## diamond cubic Si, nearest-neighbor Feᵢ–Hᵢ pair, charge +2, spin 3/2, about Cs symmetry, nucleus: Si with 1 H at 1.59 Å, 3 Si at 2.34 to 2.41 Å and 1 Fe at 2.47 Å, 2.47 Å from the atom with the most spin
r²SCAN on HSE06 geometries results
N↑ − N↓ in the atom's Voronoi cell: 0.008 electrons

## quartz (SiO₂) [P3₂21], nearest-neighbor Fᵢ–Hᵢ pair, charge +1, spin 1/2, about C1 symmetry, nucleus: F with 1 Si at 1.63 Å, part of the defect, 2.08 Å from the atom with the most spin
r²SCAN on HSE06 geometries results
remark: HSE06, which gave the structure, may spread the hole too far
N↑ − N↓ in the atom's Voronoi cell: 0.148 electrons

## 4H-SiC [P6₃mc], Ni_Si, 4H polytype, charge 0, spin 1, on the hexagonal site of Si, about Cs symmetry, nucleus: Si with 4 C at 1.87 to 1.89 Å, 3.11 Å from the atom with the most spin, mean of 2 alike
hybrid DFT (HSE06) results
N↑ − N↓ in the atom's Voronoi cell: 0.013 electrons
integrated s spin density inside the atomic PAW sphere: 0.002 electrons
site-projected net spin of p character (PAW sphere): 0.004 electrons
integrated d spin density inside the atomic PAW sphere: 0.003 electrons

## zinc-blende SiGe [F-43m], vacancy of Ge next to interstitial F, an ordered alloy, charge -1, spin 1, about Cs symmetry, nucleus: Si with 4 Ge at 2.40 to 2.42 Å, 2.42 Å from the atom with the most spin, mean of 2 alike, the lower in isotropic coupling's size of 2 such
r²SCAN on HSE06 geometries results
N↑ − N↓ in the atom's Voronoi cell: 0.051 electrons

## Si2N2O [Cmc21], Fe on Si's site, charge 0, spin 2, about C1 symmetry, nucleus: Si with 1 O at 1.62 Å and 3 N at 1.72 to 1.73 Å, 3.14 Å from the atom with the most spin
PBEsol on HSE06 geometries results
N↑ − N↓ in the atom's Voronoi cell: 0.012 electrons

## HfO₂ [Pca2₁], N_O, charge 0, spin 1/2, on the O site with 3 Hf at a mean 2.10 Å, about C1 symmetry, nucleus: Hf with 6 O at 2.04 to 2.27 Å and 1 N at 2.18 Å, 2.18 Å from the atom with the most spin
PBEsol on HSE06 geometries results
remark: the electron may be partly the host's own
N↑ − N↓ in the atom's Voronoi cell: -0.004 electrons

## cubic In₂O₃, V_In, charge +1, spin 1, on the In site with 6 O at a mean 2.19 Å, about C1 symmetry, nucleus: In with 6 O at 2.07 to 2.29 Å, 2.29 Å from the atom with the most spin
hybrid DFT (HSE06) results
remark: a lower, rearranged state exists; the state is in doubt
N↑ − N↓ in the atom's Voronoi cell: -0.004 electrons
integrated s spin density inside the atomic PAW sphere: -0.003 electrons
site-projected net spin of p character (PAW sphere): -0.004 electrons
integrated d spin density inside the atomic PAW sphere: 0.001 electrons

## β-Si3N4 [P63/m], interstitial Ti, charge 0, spin 1, about Ci symmetry, nucleus: Si with 4 N at 1.73 to 1.74 Å, 3.47 Å from the atom with the most spin, mean of 2 alike, the lower in isotropic coupling's size of 2 such
DD-PBE0 on HSE06 geometries results
remark: this charge is never the stable one
N↑ − N↓ in the atom's Voronoi cell: 0.001 electrons

## m-ZrO₂, Cl_O, charge 0, spin 1/2, on the O site with 3 Zr at a mean 2.09 Å, about C1 symmetry, nucleus: Zr with 7 O at 2.03 to 2.32 Å, 4.02 Å from the atom with the most spin
PBEsol on HSE06 geometries results
N↑ − N↓ in the atom's Voronoi cell: 0.034 electrons